First-principles data

Formula; Symmetry; System; Functional; Remark; Result
wurtzite GaN; P63mc; B on Ga's site next to Mn on Ga's site, charge +2, spin 1, about Cs symmetry, nucleus: Ga with 4 N at 1.93 to 2.02 Å, 3.2 Å from the atom with the most spin, mean of 2 alike; DD-PBE0 on HSE06 geometries; -; "⁶⁹Ga quadrupole coupling constant 24.1 MHz; N↑ − N↓ in the atom's Voronoi cell 0.006 electrons"
aqueous-phase reaction SiF3-Si(SiH3)2GeH3 + H2O (Si–Si cleavage, SiGe cluster model); -; associative pathway in pure water, 3 extra explicit H2O; r2SCAN-D4/SMD//B3LYP-D4; this method missed its lab check; "Gibbs free energy of the reactant complex relative to the separated reactants at 25 °C 23.2 kJ/mol; ΔG_TS1 referenced to the separate reactants (Si–O bond making and H transfer, T = 25 °C) 50.1 kJ/mol; Gibbs energy of the addition intermediate at 25 °C measured from the isolated reactants 2.8 kJ/mol; relative Gibbs energy of TS2 at 25 °C (Si-Si bond cleavage and 2 H transfers, separated reactants = 0) 66.0 kJ/mol; relative free energy of the product complex (PC) at 25 °C, with the sum of the isolated reactants set to zero -77.8 kJ/mol"
rhombohedral Bi2Te3; #166; Bi-site Ni (NiBi); r2SCAN+rVV10 with HSE06 band edges; "spin-orbit coupling matters here, and is left out; less sure for a partly filled d or f shell; a charge may not be stable; this method missed its lab check"; "ε(0/+1) − Ev 0.04 eV; Ec − ε(0/+1) 0.80 eV; ε(-1/0) − Ev 0.11 eV; Ec − ε(-1/0) 0.73 eV"
amorphous In-Zn oxide (In:Zn = 1:2); -; "O atom (neighbours Zn at 1.93 Å (which has 4 O), In at 2.05 Å (5 O), In at 2.13 Å (6 O); 3.23 Å from the defect) at an O vacancy (charge +2; the missing O was bonded to 3 Zn; nearest metals Zn at 2.1 Å, Zn at 2.2 Å, Zn at 2.8 Å, Zn at 2.8 Å and Zn at 3.2 Å)"; r2SCAN with half a core hole; "such values missed their lab check; a learned potential made the glass"; "shift in the O K-edge absorption threshold with respect to the same atom without the defect -0.35 eV; E_centroid(with defect) − E_centroid(without defect) for the same atom's O K-edge absorption -0.03 eV"
surface reaction cyclo[CCHCH2CH2CHCHCHCH]ad → cyclo[CCHCH2CHCHCHCHCH]ad + Had on Al/Cu-terminated θ-CuAl2(101); -; -; optB88-vdW//rev-vdW-DF2; "the same calculation in rev-vdW-DF2 missed its lab check; the barrier may be too low, as DFT didn't follow the whole path"; reaction barrier measured from the adsorbed reactant 1.40 eV
single manganese adatom on the fluorine-terminated (111) surface of silicon (one fluorine atom per top-layer atom); -; -; HSE06+D3(BJ)//r2SCAN+rVV10; "the same calculation in r2SCAN+rVV10 missed its lab check on metal adatoms; the program warned about an electronic state; functionals disagree on its spin; an idealized termination"; adatom binding energy relative to the free atom (negative = bound) -0.795 eV
amorphous In-Ga-Zn oxide (In:Ga:Zn = 1:3:6); -; "O atom (bonded to 1 Ga and 3 Zn; 3.05 Å from the defect) at an O vacancy (charge 0; the missing O was bonded to 1 In, 1 Ga and 2 Zn; nearest metals Zn at 1.6 Å, Zn at 1.7 Å, In at 2.2 Å, Ga at 2.4 Å and Zn at 2.8 Å)"; HSE06 on r2SCAN geometries; "such values missed their lab check; a learned potential made the glass"; ¹⁷O quadrupole coupling constant (C_Q) 3.72 MHz
substitutional Cu on the Al site at the Σ7(321)[-111] symmetric tilt grain boundary in CsCl-type NiAl; -; 1.09 at/nm² of solute; PBEsol + Landauer transport; "the same calculation in r2SCAN missed its lab check on pure metals' clean boundaries; may not be converged; the boundary changed form in its last relaxation"; "ΔγGB (specific resistance change from the clean GB) 0.020 fΩ m²; resistance-area product 0.730 fΩ m²; mean electron reflection probability 43.3 %; Landauer–Büttiker conductance per unit area 0.5940 ×10¹⁵ S/m²"
monoclinic ZrO2; -; Zr-site Cr (CrZr), charge +2, atom: Zr with 7 O at 1.98 to 2.86 Å, 4.2 Å from the defect; r2SCAN ΔSCF; "such values missed their lab check, which had only other elements; metastable, as the same atoms form a lower defect; the ground state's spin is unsure"; "Zr 3d binding energy shift with respect to the pristine bulk 0.27 eV; Zr 3d BE shift due to initial-state effects, relative to the perfect lattice 0.27 eV; final-state term of the Zr 3d CLS (referenced to the defect-free bulk) 0.00 eV"
gaseous SnH3(SH); -; name: trihydrido(sulfanyl)tin; G0W0@ωB97X-D3(BJ)//ωB97X-D3(BJ); not checked against measurements; "BE of occupied level 2 (levels counted from the highest, degeneracies grouped) 11.2 eV; BE of occupied level 3 (levels counted from the highest, degeneracies grouped) 12.2 eV; BE of occupied level 4 (levels counted from the highest, degeneracies grouped) 14.1 eV; BE of occupied level 5 (levels counted from the highest, degeneracies grouped) 17.2 eV; BE of occupied level 6 (levels counted from the highest, degeneracies grouped) 22.4 eV"
SiIN(CH3)2 adsorbed on Mo/Si-terminated tetragonal MoSi2(110); -; -; RPBE//rev-vdW-DF2; "the same calculation in rev-vdW-DF2 missed its lab check; an adsorbate has partly split; some starts fell apart, so it may be short-lived"; formation energy with respect to gaseous CH4, NH3, SiH4, HI and H2 0.86 eV
Co; #225; O adatom on the (111) surface, O in an hcp site at the close-packed B-type step (triangular microfacet) of unreconstructed vicinal (332), coordinated to 1 step-edge Co and 2 terrace Co, terrace width 11.3 Å, one O per 7.3 Å of step; DFT (PBEsol); -; "vertical distance above the unrelaxed step edge 1.10 Å; signed horizontal distance from the ideal, unrelaxed step edge (downhill positive) -1.34 Å; nearest O–Co separation 1.82 Å"
vanadium nitride V2N; #162; F bound to the V vacancy, fluorine with 3 V and 1 N in its coordination shell; r2SCAN meta-GGA; -; "nearest F–V separation 1.98 Å; nearest F–N separation 2.29 Å; off-center displacement of F from the vacancy at the nearest ideal V site 1.23 Å"
Ta; #229; He interstitial (He_i), He(g) → He at the minimum-energy site, 4 Ta in its coordination shell; RPBE on rescaled r2SCAN geometries; not checked against measurements; "energy of solution ΔE_sol (ZPE not included) 3.64 eV; E_sol incl. r2SCAN ZPE 3.73 eV"
orthorhombic Hf0.5Zr0.5O2 between TiN(111) electrodes with 5.6 more O per nm²; -; "N atom (bonded to 5 Ti at 2.01 to 2.17 Å and 1 La at 2.37 Å; bonded to the added La; 1.2 Å into the electrode from the electrode's outer plane that the polarization points towards) at La on Ti's site (0.3 Å outside the electrode's outer plane that the polarization points towards) in a stack"; LAK ΔSCF on r2SCAN geometries; "atoms' shifts narrowly missed their lab check; one small model of the interface; the oxide has a head-to-head domain wall"; ΔEB(N 1s) relative to the same atom in the defect-free system -0.63 eV
unmodified platinum (111); -; ordered monolayer of the amine C12H27N (R-NH2 → RNH2*, R = dodecyl), 4.28 molecules/nm², 2 per cell; optB88-vdW on rev-vdW-DF2 geometries; not checked against measurements; energy change per molecule on reaction of the gas with the uncoated surface (negative if energy is released) -2.30 eV
free-standing single-layer graphene; -; one impact of a neutral 25 eV Kr atom, incident along the normal, aimed at a point 0.1 Å from the highest C atom, on a line that passes 0.10 Å from C at the top and 1.36 Å from C at the top, slab at 0 K, at the moment of the greatest force on the projectile; r2SCAN meta-GGA; "not checked against measurements; one trajectory, not a mean"; potential energy with respect to the substrate at rest and the projectile at infinite separation 10.29 eV
ligand-exchange pathway from MoO2F2 + BCl3 to MoO2ClF + BCl2F in the gas phase; -; -; ωB97M-V//ωB97X-D3(BJ); -; "transmission coefficient κ (Eckart tunneling, highest TS, 100 °C) 1; transmission coefficient κ (Eckart tunneling, highest TS, 200 °C) 1; transmission coefficient κ (Eckart tunneling, highest TS, 300 °C) 1; transmission coefficient κ (Eckart tunneling, highest TS, 400 °C) 1"
bare TiN(111), ending in Ti; -; Ru atom (bonded to 3 Ti of the surface) of reacted RuO4 (split into Ru (on Ti) and 4 × O (on Ti)), adsorbed at a surface density of 1.08 × 10¹⁴ per cm²; r2SCAN+rVV10; other products may be lower; "length of the shortest bond from ruthenium to surface titanium 2.31 Å; longest Ru–Ti bond length to the surface 2.43 Å; z coordinate relative to the highest non-hydrogen atom of the slab without adsorbate 1.8 Å"
N vacancy near the interface of Si3N4 on the polar faces of Al0.25Ga0.75N; -; 5.3 Å into the amorphous Si3N4 from interface 2, the N face, (000-1), of Al0.25Ga0.75N against Si3N4, total charge +2, reaction: H in the N vacancy → the vacancy + H on a nearby anion; HSE06 hybrid DFT; "one path at one site in one model; the products have a lower arrangement; not checked against measurements"; reaction energy (negative = exothermic) 0.39 eV
CuI; F-43m; in shear on (111) along [1-10], other stresses relaxed; r2SCAN meta-GGA; on a k-mesh that may miss the band edges; "calculated band-gap energy under 38.5% shear deformation 1.28 eV; calculated band-gap energy under 42% shear deformation 1.18 eV; calculated band-gap energy under 43.8% shear deformation 1.12 eV"
reaction SiH2I2* → SiH2I* + I* on Si-terminated PtSi(011) (axes b < a < c) precovered with 4.4 PF3 per nm²; -; simulation cell of 1.58 nm² in the surface plane; rev-vdW-DF2; "the layer has a lower arrangement that the search missed; the surface itself rearranges; the layer rearranges into a higher form than its reference, and a lower one may exist; the search may have missed a lower arrangement of the layer"; "d(Si–I) at the transition state for the bond being cleaved 2.70 Å; absolute value of the transition-state imaginary frequency, frozen slab 97 1/cm; q_Bader(ads) at the TS 0.18 e; ZPE(TS) − ZPE(reactant state) -0.03 eV"
an O vacancy holding one H in amorphous Ga-Zn oxide (Ga:Zn = 1:5); -; mean over sites; r2SCAN + transition-state theory; "a learned potential made the glass; not checked against measurements"; order of magnitude (log10) of the per-second rate of the lowest-barrier H hop among the metals at 250 °C, charge state +1 0.2
clean (-111) surface of HfO2 in the monoclinic phase; -; "band of the umbrella of CH3 bonded to N (mixed with the antisymmetric deformation of CH3 bonded to Si; 4 modes per cell) at the reacting site after the step SiMe2(NMe2)2 → SiMe2(NMe2)* + NMe2*, lateral cell size 1.3 nm²"; DFT (PBEsol); "not checked against measurements; the product may have lower forms; rough, from few k-points"; absolute IR intensity A per cell (E ∥ surface, both directions summed) 11 km/mol